Simulation summary

intermetallic Pd12AuSn3 (P4/mmm, tetragonal)
functional: SOGGA
density of states within about 0.4 eV of the Fermi energy: 0.726 states/eV per atom

intermetallic FeCo3Pd (P-1, triclinic)
functional: r²SCAN
density of states within about 0.4 eV of the Fermi energy: 0.795 states/eV per atom
spin polarization near the Fermi level: -68.58 %
largest local spin magnetic moment μ_spin: 2.970 μ_B

Ba3Tl2O6 (barium thallium oxide) (I4/mmm, tetragonal)
functional: r²SCAN
density of states within about 0.4 eV of the Fermi energy: 0.064 states/eV per atom

Y2FeCoGe4 (yttrium iron cobalt germanide) (C2, monoclinic), +2.25% biaxial strain in the (001) plane
functional: HSE06
density of states within about 0.4 eV of the Fermi energy: 0.454 states/eV per atom

intermetallic Mo6Al7 (R-3m, rhombohedral)
functional: GGA-PBEsol
density of states within about 0.4 eV of the Fermi energy: 0.565 states/eV per atom

Sc3In3SnSe8 (scandium indium tin selenide) (R-3m, rhombohedral), at 1 GPa
functional: HSE06
density of states within about 0.4 eV of the Fermi energy: 0.120 states/eV per atom

cobalt(III) oxide (Ia-3, cubic), on the lattice of Mn2O3
functional: LAK
density of states within about 0.4 eV of the Fermi energy: 0.468 states/eV per atom
spin polarization near the Fermi level: -21.98 %
largest local spin magnetic moment μ_spin: 2.912 μ_B

intermetallic La2Co2NiPt (Pmma, orthorhombic), Pmma order with 0% unlike pairs
functional: GAM
density of states within about 0.4 eV of the Fermi energy: 1.013 states/eV per atom
spin polarization near the Fermi level: -43.43 %
largest local spin magnetic moment μ_spin: 1.568 μ_B

CoPt6Fe5 (Cmmm), at 10 GPa
functional: r²SCAN
density of states within about 0.4 eV of the Fermi energy: 0.533 states/eV per atom
spin polarization near the Fermi level: -44.75 %
largest local spin magnetic moment μ_spin: 3.235 μ_B

Ge5Se6 (R-3m, rhombohedral), on the lattice of Sn5Se6
functional: r2SCAN+rVV10
density of states within about 0.4 eV of the Fermi energy: 0.414 states/eV per atom

intermetallic CrIr3 (Cmcm, orthorhombic)
functional: HSE06
remark: doubtful: a missing or small moment may come from starting with too little spin, or none
density of states within about 0.4 eV of the Fermi energy: 0.652 states/eV per atom

HfZr2Ni4Ge4 (hafnium zirconium nickel germanide) (Immm, orthorhombic), -1% uniaxial strain along [100]
functional: HSE06
density of states within about 0.4 eV of the Fermi energy: 0.298 states/eV per atom
elastic strain energy: 1.120 meV per atom
applied uniaxial stress (σ > 0 for tension): -2.416 GPa